First-principles data

The etch step (*N)2(*NH)Si(OH) + HF(g) + NH3(g) → (*N)(*NH)SiF(OH) + *NH + NH3(g) (HF breaking the Si-N back bond (to *N), with NH3 as the proton's relay) on (0001) surface of β-Si3N4 terminated by OH (6.0 nm⁻²) and NH (6.0 nm⁻²) (simulation cell of 1.50 nm²) was studied in HSE06-D3(BJ)//r2SCAN+rVV10 (remark: one edge is a state of the slab's back; the saddle covers only a later part of the step; the surface is metastable, as it has a lower form), where its calculated electronic gap of the thin slab model at the TS geometry, counting surface states equals 5.04 eV.

Within HSE06-D3(BJ)//r2SCAN+rVV10, the etch step (*O)3SiH + HF(g) + NH3(g) → (*O)3SiF + H2(g) + NH3(g) (HF replacing H, with NH3 as the proton's relay) on α-cristobalite SiO2(101) with 4.9 Si-H per nm² (1.63 nm² cell) is found to have a calculated energy gap E_g of the thin slab with its surface states prior to the reaction of 8.44 eV, a pre-reaction highest occupied energy level of the slab with respect to vacuum of -8.95 eV, an E_LUMO (slab, before reaction, vs. vacuum) of -0.51 eV, a calculated electronic gap of the thin product slab (surface states included, no gas-phase products present) of 8.49 eV, a vacuum-aligned highest occupied level of the product slab, free of gaseous products of -9.13 eV and a lowest unoccupied energy level of the slab relative to vacuum after the reaction step and removal of any gaseous product of -0.63 eV.

Within r2SCAN+rVV10, the etch step (*Si)(*SiH)SiF2 + HF(g) + HF(g) → (*SiH)SiF3 + *SiH + HF(g) (HF breaking the Si-Si back bond, with a second HF as the proton's relay; once the site has reacted with 1 HF) on (110)-oriented silicon in which every top surface atom carries one H atom (simulation cell of 1.25 nm²) (remark: its k-points omit Γ, so the gap may be too wide) is found to have a calculated energy gap E_g of the thin slab with its surface states prior to the reaction of 2.05 eV and a calculated electronic gap of the thin product slab (surface states included, no gas-phase products present) of 2.11 eV.

Within HSE06-D3(BJ)//r2SCAN+rVV10, the etch step (*Si)2SiF2 + HF(g) + H2O(g) → (*Si)SiF3 + *SiH + H2O(g) (HF breaking the Si-Si back bond, with H2O as the proton's relay; once the site has reacted with 1 HF) on hydrogen-passivated Si0.5Ge0.5(100)-2×1 surface with a single H bonded to every dimer atom (Si site with initial bond lengths Si–F 1.60 and 1.61 Å, Si–Si 2.34 and 2.35 Å, cleavage of the 2.35 Å bond, 1.22 nm² surface cell) (remark: its k-points omit Γ, so the gap may be too wide; one random arrangement of the alloy) is found to have a calculated energy gap E_g of the thin slab with its surface states prior to the reaction of 2.11 eV, a pre-reaction highest occupied energy level of the slab with respect to vacuum of -5.45 eV, an E_LUMO (slab, before reaction, vs. vacuum) of -3.34 eV, a calculated electronic gap of the thin slab model at the TS geometry, counting surface states of 1.97 eV, a calculated electronic gap of the thin product slab (surface states included, no gas-phase products present) of 2.21 eV and a vacuum-aligned highest occupied level of the product slab, free of gaseous products of -5.58 eV.